Computed values

According to HSE06, rhombohedral IrCaLiH₆ (R3m) has a theoretical smallest direct gap of 5.29 eV.